Be-alloyed rock-salt CaO containing 1 Be in place of Ca per 16 formula units, fully relaxed
functional: r2SCAN+rVV10
remark: not checked against measurements
energy with respect to 0.937 rock-salt CaO + 0.063 wurtzite BeO: 125.5 meV per formula unit